Simulation summary

Formula & System & Theory & Result \\
\hline
gaseous IF4⁻ & singlet, anion of: iodine tetrafluoride & ωB97X-D3(BJ) & net atomic charge of iodine in the Hirshfeld scheme 0.47 e; per-atom F Hirshfeld charge -0.37 e \\
gaseous ICN & name: cyanogen iodide & ωB97X-D3(BJ) & net atomic charge of iodine in the Hirshfeld scheme 0.22 e; net atomic charge of carbon in the Hirshfeld scheme 0.00 e; net atomic charge of nitrogen in the Hirshfeld scheme -0.22 e \\
gaseous IF4⁺ & singlet, cation of: iodine tetrafluoride & ωB97X-D3(BJ) & net atomic charge of iodine in the Hirshfeld scheme 1.27 e; minimum Hirshfeld charge on a single F atom -0.11 e; maximum Hirshfeld atomic charge q_max(F) -0.03 e \\
gaseous ICl2⁻ & singlet, anion of: iodine dichloride & ωB97X-D3(BJ) & net atomic charge of iodine in the Hirshfeld scheme -0.07 e; per-atom Cl Hirshfeld charge -0.46 e \\
gaseous IF3⁺ & doublet, cation of: iodine trifluoride & ωB97X-D3(BJ) & net atomic charge of iodine in the Hirshfeld scheme 1.21 e; minimum Hirshfeld charge on a single F atom -0.09 e; maximum Hirshfeld atomic charge q_max(F) -0.03 e; unpaired spin population on iodine from Hirshfeld analysis 0.66; lowest Hirshfeld spin population on a single F atom 0.06; max. Hirshfeld spin on any one F atom 0.14 \\
gaseous HI⁺ & doublet, cation of: hydrogen iodide & ωB97X-D3(BJ) & net atomic charge of iodine in the Hirshfeld scheme 0.83 e; net atomic charge of hydrogen in the Hirshfeld scheme 0.17 e; unpaired spin population on iodine from Hirshfeld analysis 0.99; unpaired spin population on hydrogen from Hirshfeld analysis 0.01 \\